Simulation summary

r2SCAN ΔSCF on r2SCAN+rVV10 geometries predicts that a Si atom (bonded to 2 H and 2 N) of intact adsorbed SiH2(NHtBu)2 on surface of dried amorphous SiO2, with exposed Si atoms under strain and 1.4 free OH per square nanometre (adsorbate coverage of 0.69 per nm²) (remark: its lab check passed, but had no case like this; one small patch, and a learned potential made the glass; the surface is metastable, as it has a lower form) has a BE(Si 2p3/2) relative to E_vac of the surface prior to adsorption (single-line experimental calibration) of 107.81 eV, a binding energy offset of the silicon 2p3/2 photoemission peak from the substrate's own peak of -1.00 eV, a Si 2p3/2 XPS shift due to initial-state effects, measured from the substrate's own peak of -0.59 eV and a final-state contribution to the Si 2p3/2 core-level shift relative to the substrate peak of -0.41 eV.